Simulation summary

orthorhombic ZnRhCa3 in No. 59 was studied in r2SCAN meta-GGA, where its Ca 3d PDOS at EF (states/eV/Ca atom) equals 0.37, its Rh 4d PDOS at EF (states/eV/Rh atom) equals 0.25 and its Zn 3d PDOS at EF (states/eV/Zn atom) equals 0.006. Within r2SCAN meta-GGA, ScAg2Au in I-4m2 is found to have a calculated band-gap energy (incl. SOC) of 0.00 eV.